When niobium monohydride (space group I4/mmm) is calculated with WC, the density of states within about 0.2 eV of the Fermi energy is 0.533 states/eV per atom and the ⟨vF⟩ is 4.749 10⁵ m/s.